DFT results

Within optB86b-vdW, thulium hydroxide (space group R3c, no. 161) is found to have a ΔH_f of -2.00 eV atom⁻¹.